DFT results

compound, symmetry, theory, result
TiAu2Zn, Fm-3m, DFT (PBE), mass per unit volume 12.65 g/cm3; E_compound − E_competing phases -2 meV per atom; E_coh per atom 3.48 eV/atom; DOS at E_F 0.56 per eV per atom
CsNaZrTe₃, #63, DFT (r2SCAN), ΔE_f -1.08 eV/atom